Q: What does r²SCAN+rVV10 with HSE06 band edges give for As on the In site in luzonite-type InGa3As4?
A: The zero phonon line (electron capture at charge +2) is 0.53 eV, the relaxation energy (electron capture at charge +2) is 0.17 eV, the mean phonon energy (electron capture at charge +2) is 23 meV, the lower bound on the Huang Rhys factor (electron capture at charge +2) is 7.2, the classical barrier to nonradiative capture (electron capture at charge +2) is 0.20 eV and the emission peak if radiative (electron capture at charge +2) is 0.37 eV.